{"compound": "clean TiO2 anatase (101)", "system": "ordered monolayer of the phosphonic acid C7H9O3P (R-PO(OH)2 → RPO3H* + H*, R = benzyl, H* on a surface anion), molecular coverage 3.45 nm⁻², 2 per periodic cell", "method": "r2SCAN+rVV10 on rev-vdW-DF2 geometries", "remark": "this kind of calculation missed its lab check; such changes were mostly too negative", "ΔWF upon coating (vacuum-level offset, band bending not included) [eV]": -1.04}
{"compound": "clean (-111) surface of monoclinic ZrO2", "system": "ordered monolayer of the carboxylic acid C8H8O2 (R-COOH → RCOO* + H*, R = benzyl, H* on a surface anion), molecular coverage 2.25 nm⁻², 1 per periodic cell", "method": "rev-vdW-DF2", "remark": "this kind of calculation missed its lab check; such changes were mostly too negative", "ΔWF upon coating (vacuum-level offset, band bending not included) [eV]": -1.13}